First-principles data

According to r2SCAN+U, Ni2ZrO5 [No. 1] has a theoretical density of 5.66 g/cm³ and an energy relative to the most stable decomposition products of 172 meV atom⁻¹. At the r2SCAN level, SrTi3Ag5 [Cmcm] shows a theoretical density of 7.09 g/cm³, an energy relative to the most stable decomposition products of 52 meV atom⁻¹, a cohesion energy of 3.43 eV/atom and a DOS at the Fermi level of 0.32 per eV per atom. At the r2SCAN level, HfCrSn2 [Pmma] shows a total magnetic moment per atom of 0.00 μB per atom. At the r2SCAN level, ReN [No. 194] shows a total magnetic moment per atom of 0.00 μB per atom.